Computed values

Within r2SCAN ΔSCF, an O atom (of a hydroxyl; neighbours Ga at 1.86 Å (which has 5 O), Zn at 2.17 Å (4 O), Zn at 2.28 Å (4 O); H at 0.993 Å; 0.99 Å from the defect) at interstitial H (charge -1; as a hydroxyl; nearest metals Ga at 2.4 Å, Zn at 2.5 Å, Zn at 2.5 Å, Zn at 2.6 Å and Zn at 3.0 Å) in Ga-Zn-O in the amorphous phase (Ga:Zn at. ratio 1:2) (remark: a learned potential made the glass; it may ionize in a larger cell; metals trap two of the electrons, and in HSE06 such forms are almost never as stable as charge +1; without the cell's charged background, about 0.2 eV higher per unit of positive charge) is found to have a core-level O 1s binding-energy shift (relative to its element's mean in the defect-free film) of 0.31 eV.
A surface O atom (bonded to O, Zn and In; 2.6 Å below the adsorbate-free surface's top heavy atom) beside reacted F2 (split into F (on Ga and Zn) and F (on Zn)) on pristine am-InGaZnO₄ surface (at a coverage of 0.86/nm²) was studied in r2SCAN ΔSCF on r2SCAN+rVV10 geometries (remark: its lab check passed, but had no case like this; one small patch, and a learned potential made the glass; other products may be lower), where its core-level O 1s binding energy (from the vacuum level of the adsorbate-free surface, calibrated to one measured line) equals 538.13 eV, its core-level O 1s binding-energy shift (relative to the substrate's own line) equals 2.10 eV, its initial-state part of the O 1s shift (relative to the substrate's own line) equals 2.05 eV and its final-state (screening) part of the O 1s shift (relative to the substrate's own line) equals 0.05 eV.
Within r2SCAN+rVV10, a Hf atom (in Cl3Hf; bonded to 3 Cl, and to 2 N of the surface) of the adsorbed product of the step N-H* + HfCl4 → N-HfCl3* + HCl on Si(100)-(2×1) with one NH₂ and one H coadsorbed on each dimer in a non-alternating arrangement along the row (at a coverage of 0.85/nm²) (remark: the product may have lower forms) is found to have a shortest bond length Hf-Cl of 2.33 Å, a longest bond length Hf-Cl of 2.41 Å, a shortest bond length Hf-N (to the surface) of 2.00 Å, a longest bond length Hf-N (to the surface) of 2.35 Å and a height above the adsorbate-free surface's top heavy atom of 1.0 Å.
Within harmonic transition-state theory on optB88-vdW//rev-vdW-DF2, the loss of one H atom from adsorbed NH₂ to the W(110) surface, leaving NH* and H* (remark: the same calculation in rev-vdW-DF2 missed its lab check on barriers) is found to have a log10 of the forward rate constant in s⁻¹ (200 °C) of 8.1, a log10 of the forward rate constant in s⁻¹ (300 °C) of 9.0, a log10 of the forward rate constant in s⁻¹ (400 °C) of 9.7 and a log10 of the backward rate constant in s⁻¹ (300 °C, per site at unit coverages) of -0.3.
Within HSE06, C on Zr's site in HfZrO4 (P21) (an ordered alloy) (remark: the carriers may be the host's own; a charge may not be stable; the host's gap may be too narrow) is found to have a transition level above valence band (+4/+2) of 0.75 eV, a transition level below conduction band (+4/+2) of 4.99 eV, a transition level above valence band (+2/0) of 0.96 eV and a transition level below conduction band (+2/0) of 4.79 eV.
Within PBE0-D3(BJ) on r2SCAN+rVV10 geometries, the reaction Si-O + H2O → Si-OH + H-O of one molecule with one Si-O bond in SiO₂ (amorphous, low density) (attack at the Si of one SiO4 unit, 1.63 Å bond taken as typical, leaving O shared by 2 Si with a bridging angle of 127°) (remark: the glass is a bond-switching model) is found to have a calculated gap of the cell at Γ (before the molecule comes) of 8.21 eV, a calculated gap of the cell at Γ (with the molecule beside it, before it reacts) of 7.76 eV, a calculated gap of the cell at Γ (at the transition state) of 7.89 eV and a calculated gap of the cell at Γ (in the product) of 8.00 eV.
Within r2SCAN+rVV10, the reaction Pb (adatom) + Si (top layer) → Pb (top layer) + Si (adatom) (incorporation of an adatom) on clean strained Si(001)-(2×1), ε∥ = +1.5% (surface supercell of 2.44 nm²) (remark: not checked against measurements) is found to have an incorporation energy (negative if favourable) of 0.30 eV.
A F interstitial defect in c-boron nitride (in the most stable geometry along its diffusion pathway) was studied in HSE06 (remark: depends on the cell's size; not checked against measurements), where its relaxation volume (charge -1, Fermi level at the valence band top) equals 11.6 Å³ and its relaxation volume (charge -1, Fermi level at the conduction band bottom) equals 11.1 Å³.